First-principles data

We ran DD-r2SCAN on C on O's site next to Ti on In's site in bixbyite In2O3 [Ia-3] (in its lowest form at each charge) (remark: the supercell may bias an open shell's anisotropy; not checked against measurements) and found that its slope of the formation energy with tensile biaxial strain in the (001) plane (charge +2, Fermi level at the valence band top, minimum over orientations) is -65 meV/%, its slope of the formation energy with tensile biaxial strain in the (001) plane (charge +2, Fermi level at the valence band top, maximum over orientations) is 90 meV/%, its slope of the formation energy with tensile strain under uniaxial stress along [110] (charge +2, Fermi level at the valence band top, minimum over orientations) is -25 meV/% and its slope of the formation energy with tensile strain under uniaxial stress along [110] (charge +2, Fermi level at the valence band top, maximum over orientations) is 44 meV/%.

We ran HSE06 on the Sr-Sr pair (Sr_Hf–Sr_Hf) in polar orthorhombic HfO₂ [Pca2₁] (minimum-energy configuration at every charge state) (remark: the supercell may bias an open shell's anisotropy; not checked against measurements) and found that its slope of the formation energy with tensile biaxial strain in the (001) plane (charge 0) is -451 meV/% and its slope of the formation energy with tensile strain under uniaxial stress along [100] (charge 0) is -97 meV/%.

When the As-S pair (As_Si–S_O) in α-quartz SiO₂ [P3₂21] (minimum-energy configuration at every charge state) is calculated with HSE06 (remark: the supercell may bias an open shell's anisotropy; not checked against measurements), the slope of the formation energy with tensile biaxial strain in the (001) plane (charge 0) is -102 meV/%, the slope of the formation energy with tensile strain under uniaxial stress along [100] (charge 0, minimum over orientations) is -58 meV/% and the slope of the formation energy with tensile strain under uniaxial stress along [100] (charge 0, maximum over orientations) is -41 meV/%.

When the C-Cl pair (C_O–Cl_O) in monoclinic ZrO₂ (minimum-energy configuration at every charge state) is calculated with HSE06 (remark: the supercell may bias an open shell's anisotropy; unreliable, as a carrier is only weakly bound; not checked against measurements), the slope of the formation energy with tensile biaxial strain in the (001) plane (charge -2, Fermi level at the valence band top) is -415 meV/% and the slope of the formation energy with tensile strain under uniaxial stress along [100] (charge -2, Fermi level at the valence band top) is -128 meV/%.

When a vacancy of O next to a vacancy of Si in Si2N2O [Cmc21] (in its lowest form at each charge) is calculated with DD-r2SCAN (remark: the spin is unsure; the supercell may bias an open shell's anisotropy; not checked against measurements), the slope of the formation energy with tensile biaxial strain in the (001) plane (charge 0) is -20 meV/% and the slope of the formation energy with tensile strain under uniaxial stress along [100] (charge 0) is 20 meV/%.

When C on Al's site next to C on O's site in alpha-Al2O3 [R-3c] (in its lowest form at each charge) is calculated with r2SCAN (remark: the supercell may bias an open shell's anisotropy; not checked against measurements), the slope of the formation energy with tensile biaxial strain in the (001) plane (charge 0) is 60 meV/%, the slope of the formation energy with tensile strain under uniaxial stress along [100] (charge 0, minimum over orientations) is -2 meV/% and the slope of the formation energy with tensile strain under uniaxial stress along [100] (charge 0, maximum over orientations) is 40 meV/%.

When the Li-Li pair (Li_Mg–Li_Mg) in rock-salt MgO (minimum-energy configuration at every charge state) is calculated with HSEsol (remark: the supercell may bias an open shell's anisotropy; not checked against measurements), the slope of the formation energy with tensile biaxial strain in the (001) plane (charge 0, minimum over orientations) is -37 meV/%, the slope of the formation energy with tensile biaxial strain in the (001) plane (charge 0, maximum over orientations) is 3 meV/%, the slope of the formation energy with tensile strain under uniaxial stress along [110] (charge 0, minimum over orientations) is -73 meV/% and the slope of the formation energy with tensile strain under uniaxial stress along [110] (charge 0, maximum over orientations) is 38 meV/%.

When Y on La's site next to Y on La's site in hexagonal La2O3 [P-3m1] (in its lowest form at each charge) is calculated with HSE06 (remark: the supercell may bias an open shell's anisotropy; not checked against measurements), the slope of the formation energy with tensile biaxial strain in the (001) plane (charge -1, Fermi level at the valence band top) is 63 meV/%, the slope of the formation energy with tensile strain under uniaxial stress along [100] (charge -1, Fermi level at the valence band top, minimum over orientations) is 2 meV/% and the slope of the formation energy with tensile strain under uniaxial stress along [100] (charge -1, Fermi level at the valence band top, maximum over orientations) is 23 meV/%.

When Sb on Sn's site next to Zn on Sn's site in rutile SnO2 [P42/mnm] (in its lowest form at each charge) is calculated with DD-r2SCAN (remark: the supercell may bias an open shell's anisotropy; not checked against measurements), the slope of the formation energy with tensile biaxial strain in the (001) plane (charge +1, Fermi level at the valence band top) is 7 meV/%, the slope of the formation energy with tensile strain under uniaxial stress along [100] (charge +1, Fermi level at the valence band top, minimum over orientations) is -3 meV/% and the slope of the formation energy with tensile strain under uniaxial stress along [100] (charge +1, Fermi level at the valence band top, maximum over orientations) is 6 meV/%.

We ran HSE06 on the Hf-vacancy pair (Hf_Y–V_O) in cubic Y₂O₃ [Ia3̄] (minimum-energy configuration at every charge state) (remark: the supercell may bias an open shell's anisotropy; not checked against measurements) and found that its slope of the formation energy with tensile biaxial strain in the (001) plane (charge 0, minimum over orientations) is 39 meV/%, its slope of the formation energy with tensile biaxial strain in the (001) plane (charge 0, maximum over orientations) is 47 meV/%, its slope of the formation energy with tensile strain under uniaxial stress along [110] (charge 0, minimum over orientations) is -6 meV/% and its slope of the formation energy with tensile strain under uniaxial stress along [110] (charge 0, maximum over orientations) is 42 meV/%.

We ran HSE06 on the La-W pair (La_Hf–W_Hf) in ordered Hf₀.₅Zr₀.₅O₂ [Pc] (chemically ordered alloy, most stable configuration at every charge state) (remark: the supercell may bias an open shell's anisotropy; not checked against measurements) and found that its slope of the formation energy with tensile biaxial strain in the (001) plane (charge -1, Fermi level at the valence band top) is -200 meV/% and its slope of the formation energy with tensile strain under uniaxial stress along [100] (charge -1, Fermi level at the valence band top) is -37 meV/%.

We ran r2SCAN on Zn on Ga's site next to interstitial Li in β-Ga2O3 [C2/m] (in its lowest form at each charge) (remark: the supercell may bias an open shell's anisotropy; not checked against measurements) and found that its slope of the formation energy with tensile biaxial strain in the (001) plane (charge +2, Fermi level at the valence band top) is -220 meV/% and its slope of the formation energy with tensile strain under uniaxial stress along [100] (charge +2, Fermi level at the valence band top) is -135 meV/%.

When the N-N pair (N_O–N_O) in cubic Sc₂O₃ [Ia3̄] (minimum-energy configuration at every charge state) is calculated with r2SCAN (remark: the supercell may bias an open shell's anisotropy; not checked against measurements), the slope of the formation energy with tensile biaxial strain in the (001) plane (charge +1, Fermi level at the valence band top, minimum over orientations) is -120 meV/%, the slope of the formation energy with tensile biaxial strain in the (001) plane (charge +1, Fermi level at the valence band top, maximum over orientations) is 108 meV/%, the slope of the formation energy with tensile strain under uniaxial stress along [110] (charge +1, Fermi level at the valence band top, minimum over orientations) is -46 meV/% and the slope of the formation energy with tensile strain under uniaxial stress along [110] (charge +1, Fermi level at the valence band top, maximum over orientations) is 82 meV/%.

When Cr on Ge's site in rutile GeO2 [P42/mnm] (in its lowest form at each charge) is calculated with DD-r2SCAN (remark: the supercell may bias an open shell's anisotropy; not checked against measurements), the slope of the formation energy with tensile biaxial strain in the (001) plane (charge 0) is 13 meV/% and the slope of the formation energy with tensile strain under uniaxial stress along [100] (charge 0) is 3 meV/%.

We ran HSE06 on the B-La pair (B_Si–La_Hf) in hafnon (HfSiO₄) (minimum-energy configuration at every charge state) (remark: the supercell may bias an open shell's anisotropy; not checked against measurements) and found that its slope of the formation energy with tensile biaxial strain in the (001) plane (charge -1, Fermi level at the valence band top) is -191 meV/%, its slope of the formation energy with tensile strain under uniaxial stress along [100] (charge -1, Fermi level at the valence band top, minimum over orientations) is -95 meV/% and its slope of the formation energy with tensile strain under uniaxial stress along [100] (charge -1, Fermi level at the valence band top, maximum over orientations) is -87 meV/%.

When the Y-vacancy pair (Y_Ca–V_F) in fluorite CaF₂ (minimum-energy configuration at every charge state) is calculated with DD-r2SCAN (remark: the supercell may bias an open shell's anisotropy; not checked against measurements), the slope of the formation energy with tensile biaxial strain in the (001) plane (charge +1, Fermi level at the valence band top) is -5 meV/% and the slope of the formation energy with tensile strain under uniaxial stress along [110] (charge +1, Fermi level at the valence band top) is -1 meV/%.